DFT results

Within DFT-r2SCAN, wurtzite GaN with La on 25% of the cation sites (stress-free, one quasi-random Ga36La12N48 cell, single domain) (remark: not checked against measurements) is found to have a piezoelectric constant e33 of 0.94 C/m², a piezoelectric constant e31 of -0.68 C/m², a piezoelectric constant e15 of -0.51 C/m² and a piezoelectric constant e31,f of a clamped film of -1.06 C/m².

Al-substituted polar orthorhombic HfO₂ with Al on 6.25% of cation sites and 1.56% of the O sites vacant to compensate it ((001) film, +1% biaxial strain, Hf₃₀Al₂O₆₃ SQS cell, single domain, axis 1 = long axis, axis 3 ∥ P (fluorite reference)) was studied in DFT (LDA) (remark: not checked against measurements), where its piezoelectric constant e33 equals -1.80 C/m², its piezoelectric constant e31 equals -2.08 C/m², its piezoelectric constant e32 equals -1.64 C/m², its piezoelectric constant e15 equals -0.47 C/m² and its piezoelectric constant e24 equals 0.82 C/m².

Within r2SCAN+rVV10, polar orthorhombic (Pca21) HfO₂ with In on 3.12% of the cation sites and Nb on 3.12% of the cation sites (at zero stress, single quasirandom Hf₃₀InNbO₆₄ supercell without domain walls, tensor axes: 1 long axis, 3 along P (P = 0 in fluorite)) (remark: not checked against measurements) is found to have a piezoelectric constant e33 of -1.40 C/m², a piezoelectric constant e31 of -1.73 C/m², a piezoelectric constant e32 of -1.48 C/m², a piezoelectric constant e15 of -0.25 C/m² and a piezoelectric constant e24 of 0.65 C/m².

Within DFT-PBEsol, Eu-substituted polar orthorhombic HfO₂ with Eu on 12.5% of cation sites and 3.12% of the O sites vacant to compensate it (at zero stress, single quasirandom Hf₂₈Eu₄O₆₂ supercell without domain walls, tensor axes: 1 long axis, 3 along P (P = 0 in fluorite)) (remark: not checked against measurements) is found to have a piezoelectric constant e33 of -0.75 C/m², a piezoelectric constant e31 of -0.15 C/m², a piezoelectric constant e32 of -1.03 C/m², a piezoelectric constant e15 of 0.24 C/m² and a piezoelectric constant e24 of 0.69 C/m².

Within DFT-r2SCAN, yttrium-doped wurtzite Al₀.₆₇Sc₀.₃₃N (16.7% of cation sites) ((0001) film, +1% epitaxial strain, one Al₂₄Sc₁₆Y₈N₄₈ SQS supercell, single-domain state) (remark: not checked against measurements) is found to have a piezoelectric constant e33 of 3.12 C/m², a piezoelectric constant e31 of -0.77 C/m², a piezoelectric constant e15 of -0.17 C/m² and a piezoelectric constant e31,f of a clamped film of -3.22 C/m².

wurtzite Al0.67Sc0.33N with Ga on 16.7% of the cation sites ((0001) film at 0% biaxial strain, one quasi-random Al24Sc16Ga8N48 cell, single domain) was studied in r2SCAN+rVV10 (remark: not checked against measurements), where its piezoelectric constant e33 equals 2.34 C/m², its piezoelectric constant e31 equals -0.71 C/m², its piezoelectric constant e15 equals -0.25 C/m² and its piezoelectric constant e31,f of a clamped film equals -2.13 C/m².

scandium-doped wurtzite GaN (16.7% of cation sites) ((0001) film, 0% epitaxial strain, one Ga₄₀Sc₈N₄₈ SQS supercell, single-domain state) was studied in DFT-PBEsol (remark: not checked against measurements), where its piezoelectric constant e33 equals 1.16 C/m², its piezoelectric constant e31 equals -0.48 C/m², its piezoelectric constant e15 equals -0.28 C/m² and its piezoelectric constant e31,f of a clamped film equals -0.92 C/m².

Within DFT-PBEsol, La-doped wurtzite AlN with La on 25% of cation sites, confined to alternate (0001) planes (no applied stress or strain, Al₃₆La₁₂N₄₈ cell, mono-domain) (remark: not checked against measurements) is found to have a piezoelectric constant e33 of 0.89 C/m², a piezoelectric constant e31 of -0.43 C/m², a piezoelectric constant e15 of -0.64 C/m² and a piezoelectric constant e31,f of a clamped film of -0.74 C/m².

Ca and Si co-doped wurtzite AlN (16.7% and 16.7% of cation sites, respectively) (zero external stress, random alloy modelled by one Al₃₂Ca₈Si₈N₄₈ SQS, no domain walls) was studied in r2SCAN+rVV10 (remark: not checked against measurements; functionals disagree widely), where its piezoelectric constant e33 equals 1.04 C/m².

polar orthorhombic (Pca21) HfO₂ with Y on 6.25% of the cation sites and Nb on 6.25% of the cation sites ((001) film, +2% biaxial strain, Hf₂₈Y₂Nb₂O₆₄ SQS cell, single domain, axis 1 = long axis, axis 3 ∥ P (fluorite reference)) was studied in DFT-PBEsol (remark: not checked against measurements), where its piezoelectric constant e33 equals -2.09 C/m², its piezoelectric constant e31 equals -3.17 C/m², its piezoelectric constant e32 equals -1.91 C/m², its piezoelectric constant e15 equals -0.61 C/m² and its piezoelectric constant e24 equals 0.51 C/m².

Ca-substituted polar orthorhombic HfO₂ with Ca on 3.12% of cation sites and 1.56% of the O sites vacant to compensate it ((111) film, -2% biaxial strain, Hf₃₁CaO₆₃ SQS cell, single domain, axis 1 = long axis, axis 3 ∥ P (fluorite reference)) was studied in r2SCAN+rVV10 (remark: not checked against measurements), where its piezoelectric constant e33 equals -1.69 C/m², its piezoelectric constant e31 equals -1.05 C/m², its piezoelectric constant e32 equals -1.55 C/m², its piezoelectric constant e15 equals -0.11 C/m² and its piezoelectric constant e24 equals 0.62 C/m².

Mg and Hf co-doped wurtzite Al₀.₇₅Sc₀.₂₅N (8.33% and 8.33% of cation sites, respectively) (zero external stress, random alloy modelled by one Al₂₈Sc₁₂Hf₄Mg₄N₄₈ SQS, no domain walls) was studied in DFT-HSE06 (remark: not checked against measurements), where its piezoelectric constant e33 equals 2.75 C/m², its piezoelectric constant e31 equals -0.74 C/m², its piezoelectric constant e15 equals -0.24 C/m² and its piezoelectric constant e31,f of a clamped film equals -2.69 C/m².